DFT results

| compound | system | functional | remark | electron-impact total ionization cross section (TICS) at 100 eV [Å²] | electron-impact total ionization cross section (TICS) at 200 eV [Å²] | electron-impact total ionization cross section (TICS) at 500 eV [Å²] | electron-impact total ionization cross section (TICS) at 1000 eV [Å²] |
|---|---|---|---|---|---|---|---|
| gaseous CrO2Cl | name: chlorodioxochromium | binary-encounter-Bethe (BEB) theory on Hartree-Fock orbitals with an ωB97M-V threshold | not checked against measurements; its ionization threshold is unsure; Hartree-Fock's electronic state may differ from DFT's | 7.90 | 6.79 | 4.29 | 2.68 |
| gaseous MoO2Cl2(NMe3) | name: dichlorodioxo(trimethylamine)molybdenum | binary-encounter-Bethe (BEB) theory on Hartree-Fock orbitals with an ωB97M-V threshold | not checked against measurements; Hartree-Fock's electronic state may differ from DFT's | 21.3 | 17.5 | 10.5 | 6.42 |
| gaseous BCl2(OSiH3) | name: dichloro(siloxy)borane | binary-encounter-Bethe (BEB) theory on Hartree-Fock orbitals with an ωB97M-V threshold | not checked against measurements | 12.0 | 9.50 | 5.54 | 3.34 |
| gaseous ZnF(OH) | name: fluoro(hydroxo)zinc | binary-encounter-Bethe (BEB) theory on Hartree-Fock orbitals with an ωB97M-V threshold | not checked against measurements | 5.40 | 5.05 | 3.50 | 2.30 |
| gaseous SnH3(OH) | name: trihydrido(hydroxo)tin | binary-encounter-Bethe (BEB) theory on Hartree-Fock orbitals with an ωB97M-V threshold | not checked against measurements | 6.38 | 5.00 | 2.90 | 1.75 |
| gaseous CF3 | name: trifluoromethyl radical | binary-encounter-Bethe (BEB) theory on Hartree-Fock orbitals with an ωB97M-V threshold | not checked against measurements | 4.27 | 4.08 | 2.78 | 1.80 |
| gaseous As(CF3)3 | name: tris(trifluoromethyl)arsine | binary-encounter-Bethe (BEB) theory on Hartree-Fock orbitals with an ωB97M-V threshold | not checked against measurements | 14.5 | 13.6 | 9.12 | 5.85 |
| gaseous SiMe2(OMe)2 | name: dimethoxydimethylsilane | binary-encounter-Bethe (BEB) theory on Hartree-Fock orbitals with an ωB97M-V threshold | not checked against measurements | 16.5 | 13.4 | 7.99 | 4.87 |
| gaseous Sr(O2CH)2 | name: bis(formato)strontium | binary-encounter-Bethe (BEB) theory on Hartree-Fock orbitals with an ωB97M-V threshold | not checked against measurements | 11.6 | 9.89 | 6.13 | 3.80 |
| gaseous BMe2(OSiH3) | name: dimethyl(siloxy)borane | binary-encounter-Bethe (BEB) theory on Hartree-Fock orbitals with an ωB97M-V threshold | not checked against measurements | 12.4 | 9.81 | 5.75 | 3.48 |
| gaseous B(CH2tBu)Cl2 | name: dichloro(neopentyl)borane | binary-encounter-Bethe (BEB) theory on Hartree-Fock orbitals with an ωB97M-V threshold | not checked against measurements | 19.8 | 15.6 | 9.10 | 5.50 |
| gaseous IrF3 | name: iridium trifluoride | binary-encounter-Bethe (BEB) theory on Hartree-Fock orbitals with an ωB97M-V threshold | not checked against measurements; Hartree-Fock's electronic state may differ from DFT's | 7.17 | 6.59 | 4.37 | 2.79 |